First-principles data

r2SCAN run on Cu2Sb-type manganese aluminum germanide, at 20 gigapascals (remark: without LO-TO splitting) finished: ω_max(Γ) = 406 cm⁻¹
PBEsol run on AgCu2SiS4 [I-42m] (remark: without LO-TO splitting) finished: ω_max(Γ) = 496 cm⁻¹
PBEsol run on SnLiBr3 [P21/m, monoclinic], +3.38% shear, axes [100] and [010] (remark: without LO-TO splitting) finished: ω_max(Γ) = 334 cm⁻¹
MACE-MPA-0 (machine-learned potential) run on Pd7Cd [Fm-3m], +2.4% uniaxial strain along [110] (remark: without LO-TO splitting) finished: ω_max(Γ) = 202 cm⁻¹
r2SCAN+D3(BJ) run on InSiS3 [P-31m], +1% biaxial strain in the (0001) plane, other dimensions held (remark: without LO-TO splitting) finished: ω_max(Γ) = 590 cm⁻¹
HISS run on Ir3Ti2Mg [P4/mmm, tetragonal] (remark: without LO-TO splitting) finished: ω_max(Γ) = 373 cm⁻¹
HSE06 run on MgRb2Cl2Br2 [I4/mmm, tetragonal] (remark: without LO-TO splitting) finished: ω_max(Γ) = 235 cm⁻¹
r2SCAN run on BaZrN2 [I-42d] (remark: without LO-TO splitting) finished: ω_max(Γ) = 785 cm⁻¹
r2SCAN run on monocalcium aluminate [P21/m, monoclinic], ε_biax = +1.6% in the (001) plane (remark: without LO-TO splitting) finished: ω_max(Γ) = 711 cm⁻¹
PBEsol run on CdCu2GeSeTe3 [Cm, monoclinic] (remark: without LO-TO splitting) finished: ω_max(Γ) = 233 cm⁻¹
PBEsol run on Sc2HfRu2 [P-3m1] (remark: without LO-TO splitting) finished: ω_max(Γ) = 228 cm⁻¹
HSE06 run on SnNiF6 [R-3, rhombohedral], at 10 gigapascals (remark: without LO-TO splitting) finished: ω_max(Γ) = 649 cm⁻¹
r2SCAN run on AgNb2C [P63/mmc, hexagonal] (remark: without LO-TO splitting) finished: ω_max(Γ) = 646 cm⁻¹
PBEsol run on AlZnNiZr [P-6m2, hexagonal] (remark: without LO-TO splitting) finished: ω_max(Γ) = 340 cm⁻¹
MACE-MPA-0 (machine-learned potential) run on AlAgTa [Imma, orthorhombic] (remark: without LO-TO splitting) finished: ω_max(Γ) = 409 cm⁻¹
LDA run on beta-beryllium oxide, uniaxial [110] strain of +2% (remark: without LO-TO splitting) finished: ω_max(Γ) = 985 cm⁻¹ [experiment: unstrained BeO (bromellite, P63mc): highest zone-centre phonon = 1097 cm⁻¹ (Raman)]